DFT results

Compound	Case	Functional	Remark	Result
silanol-terminated SiO2 (α-cristobalite, (101) face) with 4.9 single ≡Si–OH sites per nm²	C atom (in a molecule with no bond to the surface; bonded to 3 H and C; one of 3 alike) of intact adsorbed (2,4-dimethylpentadienyl)(ethylcyclopentadienyl)ruthenium, adsorbed at a surface density of 0.61 × 10¹⁴ per cm²	r2SCAN ΔSCF on r2SCAN+rVV10 geometries	not checked against measurements	core-level C 1s binding-energy shift (relative to C bonded to 3 H and C in gaseous Ru(EtCp)(dmpd), C-C 1.50 Å) -0.05 eV; initial-state part of the C 1s shift (relative to C bonded to 3 H and C in gaseous Ru(EtCp)(dmpd), C-C 1.50 Å) 0.61 eV; final-state (screening) part of the C 1s shift (relative to C bonded to 3 H and C in gaseous Ru(EtCp)(dmpd), C-C 1.50 Å) -0.66 eV
F-terminated monoclinic HfO2(001) (7.6 bridging F/nm²)	C atom (bonded to 3 H and N; one of 2 alike) of intact adsorbed SiMe3(NMe2), adsorbed at a surface density of 0.95 × 10¹⁴ per cm²	PBEsol ΔSCF on r2SCAN+rVV10 geometries	not checked against measurements; one of several forms of this termination; the surface is metastable, as it has a lower form	C 1s binding energy shift vs. C bound to 3 H and N in gas-phase DMATMS -0.29 eV